Calculations on a surface Ru atom (bonded to O and 9 Ru, and to O of the adsorbate; 1.1 Å below the adsorbate-free surface's top heavy atom) beside intact adsorbed Si(OEt)4 on (2×2)-O/Ru(0001) (0.25 ML, hcp hollow) (coverage 0.99 per nm²) with r2SCAN on r2SCAN+rVV10 geometries yield a Ru Bader charge (ground state) of 0.32 e and a Bader charge of Ru with the core hole (hole charge included) of 0.01 e.
With r²SCAN, we obtain for ruthenium interstitial in amorphous HfO₂ (charge +2, mean over cells' lowest sites) (remark: a learned potential made the glass) an atoms-in-molecules (AIM) charge on Ru of 1.09 e and a net spin magnetization of 0 μB.
With r2SCAN on r2SCAN+rVV10 geometries, we obtain for a surface Ru atom (bonded to H, 6 Al and 4 Ru, and to Si of the adsorbate; 0.1 Å above the adsorbate-free surface's top heavy atom; one of 2 alike) beside reacted trisilylamine (split into H4NSi3 (on Al and Ru) and 5 × H (on Ru)) on bare, unpassivated (110) RuAl (coverage 1.00 per nm²) (remark: other products may be lower) a Ru Bader charge (ground state) of -1.96 e, a Bader charge of Ru with the core hole (hole charge included) of -1.84 e and a spread of the Ru 3d5/2 initial-state shifts across like atoms (highest minus lowest) of 0.11 eV.
With r²SCAN, we obtain for Ru at an interstitial site in MoSi₂ [No. 139] a partial charge on ruthenium from Bader analysis of -2.65 e, a μ(Ru) of 0.0 μB, a relaxation volume of 26.9 Å³, a shortest Ru-Si interatomic distance of 2.15 Å and a shortest Ru-Mo interatomic distance of 2.66 Å.
Calculations on Ru at an interstitial site in Mo₂C [No. 60] with r²SCAN yield a partial charge on ruthenium from Bader analysis of -0.38 e, a μ(Ru) of 0.0 μB, a relaxation volume of 16.0 Å³, a shortest Ru-Mo interatomic distance of 2.24 Å and a shortest Ru-C interatomic distance of 2.26 Å.
Calculations on ruthenium replacing rhodium at the intrinsic stacking fault on the (111) plane in Rh [No. 225] with r²SCAN yield a Bader charge on Ru at the site closest to the fault plane of 0.23 e, a nearest-neighbour distance of Ru at the site closest to the fault plane of 2.667 Å, a Bader charge of Ru far from the fault of 0.24 e, a distance between Ru and its closest neighboring atom, far from the fault of 2.673 Å and a relaxation volume at a bulk-like site far from the fault plane of -0.3 Å³.
With r²SCAN, we obtain for an extra Ru atom in amorphous Ni50Zr50 (relaxed from the largest voids, mean over sites) (remark: a learned potential made the glass) a Bader effective charge of Ru at its stable site, positive for electron loss of -1.38 e, a V_Bader(Ru) at the energy minimum of 21.2 Å³, a magnetic moment of Ru at rest of 0.0 μB and a distance from Ru to its nearest neighbor at rest of 2.52 Å.
Calculations on ruthenium interstitial in amorphous Ta₂O₅ (charge 0, mean over cells) with r²SCAN (remark: a learned potential made the glass) yield a Bader charge of Ru in the initial state of the migration of 0.61 e, a M_tot (initial state of migration) of 0 μB, a closest-atom distance from Ru at the starting site for migration of 2.03 Å and a strain energy of the glass in the initial state of migration of 2.49 eV.
With r²SCAN, we obtain for Ru migration by the interstitial mechanism in TiSi2 [Fddd] (axes a < b < c) a net Bader charge of the Ru atom in the transition state of -1.39 e, a local magnetic moment on Ru in the transition state of 0.0 μB, a saddle-point relaxation volume of 22.1 Å³, a d_min(Ru-Si) at the TS of 2.28 Å and a d_min(Ru-Ti) at the TS of 2.50 Å.
Calculations on a Ru atom (bonded to 7 C) of intact adsorbed tricarbonyl(1,3-cyclohexadiene)ruthenium on hydroxylated monoclinic HfO₂(1̄11) surface (2.3 terminal OH/nm², 2.3 bridging OH/nm²) (coverage 0.76 per nm²) with r2SCAN on r2SCAN+rVV10 geometries yield a Ru Bader charge (ground state) of 0.76 e, a Bader charge of Ru with the core hole (hole charge included) of 0.37 e and an adsorbate Bader electron gain in the core-hole state (overstates charge transfer) of 0.09.
Calculations on vacancy-assisted Ru migration in TaC [No. 225] (on C's site, paired with a vacancy of C) with r²SCAN yield a net Bader charge of the Ru atom in the transition state of -1.11 e, a local magnetic moment on Ru in the transition state of 0.0 μB, a saddle-point relaxation volume of 16.8 Å³, a d_min(Ru-C) at the TS of 2.03 Å and a d_min(Ru-Ta) at the TS of 2.39 Å.
With r2SCAN+rVV10, we obtain for one Ru atom on substrate-free monolayer 1H-WSe₂ with a W-centred vacancy including three of its first-shell Se atoms (cut from the top face) (where it lands from above) an atoms-in-molecules (AIM) charge on Ru of 0.01 e, an atomic moment of ruthenium by Hirshfeld analysis of 0.40 μB, a net spin magnetization of 2 μB, a nearest-neighbour Ru–Se distance of 2.41 Å and a nearest-neighbour Ru–W distance of 2.84 Å.